DFT results

1. CH₃CHCHC(CH₃)O* → CH₃CCHC(CH₃)O* + H* on the Al-terminated NiAl(100) surface: optB88-vdW//rev-vdW-DF2 (remark: not checked against measurements) ΔE of reaction with adsorbates at infinite separation -0.04 eV
2. the reaction AlH(CH3)2* → AlH(CH3)* + CH3* on Al/Ir-terminated IrAl(110) precovered with 2.9 CH2CHCH2 per nm², 1.02 nm² cell: RPBE//rev-vdW-DF2 (remark: this method puts whole depositions too far uphill; a bond is so stretched that an adsorbate may be little more than its pieces) ΔE of reaction with adsorbates at infinite separation -0.31 eV
3. reaction HBr* → Br* + H* on Si/Ti-terminated C54-TiSi2(131) (axes a < b < c): rev-vdW-DF2 (remark: not checked against measurements) ΔE of reaction with adsorbates at infinite separation -1.65 eV
4. the reaction HCN* → CH* + N* on Al/Cu-terminated η2-CuAl(001) (axes b < c < a): optB88-vdW//rev-vdW-DF2 (remark: not checked against measurements) ΔE of reaction with adsorbates at infinite separation -0.06 eV
5. CH₃N(CH₃)CH₂CH(ads) → CH₃N(CH₃)CHCH(ads) + H(ads) on CoSi₂(110) with mixed Co/Si termination: rev-vdW-DF2 (remark: not checked against measurements) ΔE of reaction with adsorbates at infinite separation 0.20 eV
6. the reaction CHOH* → CH* + OH* on Al-terminated Ni2Al3(10-11): r²SCAN+rVV10//rev-vdW-DF2 (remark: not checked against measurements) ΔE of reaction with adsorbates at infinite separation -3.12 eV
7. HCl* dissociation step to Cl* + H* on NiSi(111), Ni/Si termination, 6.9 Cl per nm² precoverage, 1.16 nm² cell: optB88-vdW//rev-vdW-DF2 (remark: not checked against measurements; the layer rearranges into a higher form than its reference, and a lower one may exist) ΔE of reaction with adsorbates at infinite separation -0.41 eV
8. amorphous Hf2Si2O5N2, reaction Si-O + HBr → Si-Br + H-O of one molecule with one Si-O bond, at one 1.68 Å bond picked as typical, with the attacked Si bonded to 2 O and 2 N, and the leaving O to 1 Si and 2 Hf at angles of 92° and 127° to the bond: r²SCAN on r²SCAN+rVV10 geometries (remark: the same calculation in r2SCAN+rVV10 missed its lab check on reaction energies; a learned potential made the glass; other bonds change too; the search is unsure in glasses with a metal; the molecule falls apart with no barrier; the attacked bond doesn't fully break) reaction energy relative to the gas-phase molecule and the pristine glass (negative = exothermic) 1.32 eV
9. vitreous InGaZnO₄, reaction In-O + HBr → In-Br + H-O of one molecule with one In-O bond, at one 2.07 Å bond picked for a low product, with the attacked In bonded to 6 O, and the leaving O to 1 Ga and 2 In at angles of 98° and 159° to the bond: r²SCAN on r²SCAN+rVV10 geometries (remark: the same calculation in r2SCAN+rVV10 missed its lab check on reaction energies; a learned potential made the glass; other bonds change too; the search is unsure in glasses with a metal; the molecule falls apart with no barrier) reaction energy relative to the gas-phase molecule and the pristine glass (negative = exothermic) 0.14 eV
10. a-Si₃N₄ surface at coverages of 4.3 nm⁻² for NH₂ and 4.3 nm⁻² for NH, etch step (*N)Si(OH)3 + H2O(g) + H2O(g) → *NH + H2O(g) + Si(OH)4(g) (H2O breaking the last Si-N back bond, with a second H2O as the proton's relay; once the site has reacted with 2 H2O), at the Si that starts bonded to O at 1.62, O at 1.64, O at 1.64 and N at 1.75 Å, whose 1.75 Å bond breaks, 1.16 nm² cell: r²SCAN+rVV10 (remark: not checked against measurements; its edge-sharing tetrahedra may be unusually reactive; one patch of a glass that a learned potential made; one site of one small amorphous model; the surface is metastable, as it has a lower form) ΣE(isolated products) − ΣE(isolated reactants) 0.04 eV, energy of the adsorbed products relative to the separated reactants -1.69 eV, energy cost of releasing both volatile products from the surface into the gas phase 1.73 eV
11. elementary step (CH3C5H4)* → cyclo[C(CH₂)CHCHCHCH]* + H* on the Rh(100) surface: rev-vdW-DF2 (remark: not checked against measurements) ΔE of reaction with adsorbates at infinite separation -0.33 eV
12. otherwise H-covered Si(001)-2×1 with rebonded SB steps, reaction CH3* + H* → CH4(g) (recombinative desorption) at the two atoms of the upper terrace's last dimer (Si-CH3 and Si-H), 4.73 nm² cell: rev-vdW-DF2//r²SCAN+rVV10 (remark: not checked against measurements; a bare dimer is flat rather than buckled in some state) reaction energy ΔEr to the isolated products 1.68 eV, energy of reaction to the adsorbed products (desorption not included) 1.54 eV, desorption energy of the gas-phase product 0.14 eV
13. hydroxylated wurtzite ZnO(0001) with 5.6×10¹⁴ cm⁻² bridging OH groups, reaction O-InMe(dmp)* + H2O → O-In(OH)(dmp)* + CH4 (co-reactant's ligand exchange; following O-H* + InMe2(dmp) → O-InMe(dmp)* + CH4; the grafted In is bonded to one O and one OH of the surface; dmp = 3-dimethylaminopropyl), 1.08 nm² cell: rev-vdW-DF2//r²SCAN+rVV10 (remark: not checked against measurements; other bonds change too; the polar slab has an unscreened field; the reference surface relaxed to a lower form) energy change on going from the separated reactants to the separated products -0.58 eV, reaction energy ΔE, separated reactants → adsorbed products (before desorption) -0.57 eV, desorption energy of the gas-phase product 0.00 eV
14. the reaction Ru(CH3)F4* + H* → RuF4* + CH4* on Al/Ru-terminated RuAl(110): optB88-vdW//rev-vdW-DF2 (remark: this method puts whole depositions too far uphill) ΔE of reaction with adsorbates at infinite separation -0.32 eV
15. c-[C(CH₂CH₃)(O)CHCCCH]* → CH₃CH₂C(O)CHCCCH* on Ir(100): r²SCAN+rVV10//rev-vdW-DF2 (remark: not checked against measurements) ΔE of reaction with adsorbates at infinite separation -0.53 eV
16. (110)-oriented GaP surface, otherwise free of adsorbates, reaction H* + H* → H2(g) (recombinative desorption) at two bonded surface atoms (Ga-H and P-H), 1.25 nm² cell: RPBE//r²SCAN+rVV10 (remark: not checked against measurements; a state may be no true minimum) ΔEr to the adsorbed state, before desorption 0.24 eV, E_des of the gas-phase product -0.06 eV